First-principles data

We ran rev-vdW-DF2 on pentane-2,4-dionate on the Rh(100) surface (1.82 nm² cell, acac: acetylacetonate) and found that its work function Φ at 0.6 nm⁻² is 5.00 eV, its q_Bader per adsorbate (average, 0.6 nm⁻²) is -0.67 e, its work function Φ at 1.1 nm⁻² is 4.74 eV, its q_Bader per adsorbate (average, 1.1 nm⁻²) is -0.69 e, its work function Φ at 1.7 nm⁻² is 4.52 eV and its q_Bader per adsorbate (average, 1.7 nm⁻²) is -0.70 e.

When an unsupported (010) film with a thickness of 3.09 nm, made of TiSi2 (titanium disilicide) (Fddd) (a < b < c setting, 45 atomic planes, Si-terminated top and bottom, as-cut spacing of 0.72 Å to the next Ti plane) is calculated with RPBE on rescaled r2SCAN geometries (remark: this method missed its lab check on elements' work functions), the WF is 4.34 eV.

We ran rev-vdW-DF2 on an adlayer of atomic Cu on Al/Cu-terminated θ-CuAl2(101) (slab cell with a surface area of 1.41 nm²) (remark: the surface itself rearranges; lies above a mixture of thinner and denser layers in rev-vdW-DF2) and found that its work function Φ at 4.3 nm⁻² is 4.54 eV and its q_Bader per adsorbate (average, 4.3 nm⁻²) is -1.10 e.

When an unsupported (111) film with a thickness of 1.96 nm, made of Al2Sc (Fd-3m) (17 atomic layers thick, Al surface and Sc subsurface layers on each side, 1.64 Å apart before relaxation) is calculated with RPBE on rescaled r2SCAN geometries (remark: this method missed its lab check on elements' work functions), the WF is 4.23 eV.

When initially bare Nb(110), after adsorbing 3.3 Br per nm² (0.92 nm² cell) is calculated with RPBE//r2SCAN+rVV10 (remark: r2SCAN+rVV10 missed its lab check on level shifts), the work function (WF) is 4.03 eV and the change in work function from the unmodified surface is -0.36 eV.

When a freestanding [10-10]-oriented nanowire, 0.75 nm in diameter, of Pt2Al3 (P-3m1) (Al12Pt8 per period, 20 atoms in total) is calculated with r2SCAN (remark: this method missed its lab check on elements' work functions; partly reconstructed from the ideal cut; a lower structure may have been missed; counted from a Fermi level inside its gap), the WF is 4.39 eV.

We ran RPBE on rescaled r2SCAN geometries on an unsupported (001) film with a thickness of 0.59 nm, made of TaAs (tantalum monoarsenide) (I41md) (thickness: 4 atomic layers, termination: asymmetric (Ta on top), adsorbate: F (ordered, top side only), coverage: 8.4 atoms/nm²) (remark: this method missed its lab check on elements' work functions) and found that its work function Φ averaged over both faces is 5.37 eV.

We ran RPBE on rescaled r2SCAN geometries on an unsupported (110) film with a thickness of 0.24 nm, made of ScAl (Pm-3m) (thickness of 1 atomic plane) (remark: this method missed its lab check on elements' work functions; the relaxation wasn't fully converged) and found that its WF is 4.02 eV.

We ran PBEsol on rescaled r2SCAN geometries on an unsupported (11-20) film with a thickness of 1.49 nm, made of Al3Ir (P63/mmc) (thickness of 7 atomic planes) (remark: this method missed its lab check on elements' work functions) and found that its WF is 4.57 eV.

When an adlayer of atomic Cl on Al-terminated D023-ZrAl3(110) (slab cell with a surface area of 1.47 nm²) is calculated with rev-vdW-DF2, the work function Φ at 0.7 nm⁻² is 4.30 eV, the q_Bader per adsorbate (average, 0.7 nm⁻²) is -0.88 e, the work function Φ at 2.7 nm⁻² is 4.62 eV, the q_Bader per adsorbate (average, 2.7 nm⁻²) is -0.88 e, the work function Φ at 4.1 nm⁻² is 4.81 eV and the q_Bader per adsorbate (average, 4.1 nm⁻²) is -0.87 e.

We ran rev-vdW-DF2 on an adsorbed layer of AlF on Al-terminated NiAl(100) (slab cell with a surface area of 1.0 nm²) and found that its work function Φ at 1.0 nm⁻² is 5.08 eV, its q_Bader per adsorbate (average, 1.0 nm⁻²) is -0.04 e, its work function Φ at 4.0 nm⁻² is 4.48 eV, its q_Bader per adsorbate (average, 4.0 nm⁻²) is 0.02 e, its work function Φ at 8.0 nm⁻² is 4.55 eV and its work function Φ at 10.0 nm⁻² is 4.11 eV.

We ran RPBE on rescaled r2SCAN geometries on a free-standing 0.56 nm diameter [110] nanowire of Al3Hf (I4/mmm) (D022 structure, 8 atoms per repeat, as Al6Hf2) (remark: this method missed its lab check on elements' work functions; partly reconstructed from the ideal cut) and found that its WF is 3.64 eV.

We ran RPBE on rescaled r2SCAN geometries on a freestanding [10-10]-oriented nanowire, 0.44 nm in diameter, of Pd2Al3 (P-3m1) (Al4Pd3 per period, 7 atoms in total) (remark: this method missed its lab check on elements' work functions; partly reconstructed from the ideal cut; run without spin, though it may be magnetic) and found that its WF is 3.68 eV.

When an unsupported (100) film with a thickness of 1.94 nm, made of IrSi (iridium monosilicide) (Pnma) (21 atomic layers thick, Si surface and Ir subsurface layers on each side, 1.00 Å apart before relaxation) is calculated with RPBE on rescaled r2SCAN geometries (remark: this method missed its lab check on elements' work functions), the WF is 4.81 eV.

We ran RPBE//r2SCAN+rVV10 on the initially bare (100) surface of ZrN after replacing 4.8 N per nm² with 3 Cl each (0.84 nm² slab cell) (remark: a rebuilt layer, which a real surface needn't reach) and found that its work function (WF) is 4.66 eV and its change in work function from the unmodified surface is 2.54 eV.